Computed values

According to diffusion Monte Carlo on cohesion (with LDA's fixed nodes), hexagonal LiBC (P6₃/mmc, no. 194) has a DMC cohesive energy of 5.50 eV per atom.